DFT results

r2SCAN+rVV10 gives the reaction Si-H* + Ge(OEt)4 → Si-Ge(OEt)3* + EtOH (ligand exchange on a hydrogen-ended surface) on hydrogen-passivated Si(100)-2×1 surface with one H bonded to each dimer Si atom (A_cell = 1.18 nm²) (remark: crowded by its periodic images) an outward dipole change Δμ per cell (TS − initial surface) of 0.71 e Å, a Hirshfeld partial charge of the reacting Si at the TS of -0.06 e, a Hirshfeld partial charge of the reacting H at the TS of 0.06 e, a Hirshfeld partial charge of the reacting Ge at the TS of 0.60 e and a Hirshfeld partial charge of the reacting O at the TS of -0.12 e.